Q: What does r2SCAN+rVV10 give for Y2C2Te (I41/amd)?
A: The ΔEf is -0.93 eV atom⁻¹.

Task: estimate the r2SCAN+rVV10 result for Hf1 Te1 Zn1 (#129).
Answer: ΔEf -0.37 eV atom⁻¹

Task: estimate the r2SCAN result for Al4 Cu2 Li4 Se16 Zn7 (#121).
Answer: ΔEf -0.92 eV atom⁻¹

Task: estimate the r2SCAN+rVV10 result for Li4HgCdSn2S8 (P-4).
Answer: ΔEf -0.93 eV atom⁻¹

Task: estimate the PBEsol result for Hf6ReZn5 (Cmmm).
Answer: ΔEf -0.27 eV atom⁻¹

Task: estimate the r2SCAN result for Ba1 Cs1 Hf6 N9 (#1).
Answer: ΔEf -1.66 eV atom⁻¹

Q: What does r2SCAN give for Ac1 Ir2 Si2 (#14)?
A: The ΔEf is -1.08 eV atom⁻¹.

Task: estimate the r2SCAN result for Dy1 O3 Sb1 (#62).
Answer: ΔEf -2.58 eV atom⁻¹

Task: estimate the r2SCAN result for F1 Ni2 O11 Re2 Ru1 W1 (#38).
Answer: ΔEf -1.69 eV atom⁻¹

Task: estimate the r2SCAN result for As1 Ca1 Ga1 Li1 S1 (#166).
Answer: ΔEf -1.33 eV atom⁻¹

Task: estimate the r2SCAN result for La3 N1 Sb1 (#63).
Answer: ΔEf -1.23 eV atom⁻¹

Q: What does r2SCAN give for Al2 Hf1 O5 (#10)?
A: The ΔEf is -3.41 eV atom⁻¹.